Simulation summary

Crystal  Method  Interface energy [J/m²]
ErGa2/ZnO(10-10) Schottky junction  r²SCAN  -1.35
Yb/AlSb(001) Schottky junction  r²SCAN  -1.75
Ca2N/BeTe(110) Schottky junction  r²SCAN  -1.66
Cu3Se2/Ge(111) Schottky junction  r²SCAN  0.00
Nb on AlGaAs2(001)  r²SCAN  0.37
Dy/AlGaAs2(001) Schottky junction  r²SCAN  -2.92
MoN/AlP(110) Schottky junction  r²SCAN  0.06
Er3Si5/GaN(000-1) Schottky junction  r²SCAN  0.11
RhTe/3C-SiC(110) Schottky junction  r²SCAN  1.44
WN/InAlP2(001) Schottky junction  r²SCAN  -2.23
W/InGaP2(001) Schottky junction  r²SCAN  1.39
Yb/InP(110) Schottky junction  r²SCAN  -2.92
Er on GaN(0001)  r²SCAN  -3.37
TaN/AlP(001) Schottky junction  r²SCAN  0.17
PtIn2/InP(001) Schottky junction  r²SCAN  0.89
IrTe2/ZnSe(001) Schottky junction  r²SCAN  0.85
MoN/β-Ga2O3(001) Schottky junction  r²SCAN  1.00
YRh5/Ge(111) Schottky junction  r²SCAN  -1.38
Fe3Ge on CdSe(000-1)  r²SCAN  0.96
NbSn2/InAlAs2(001) Schottky junction  r²SCAN  0.86
TiAl/F-terminated diamond(110) Schottky junction  r²SCAN  -3.76
Pb on InAlAs2(001)  r²SCAN  0.51
VSn2/ZnO(000-1) Schottky junction  r²SCAN  -0.94
TaN/AlGaSb2(001) Schottky junction  r²SCAN  0.86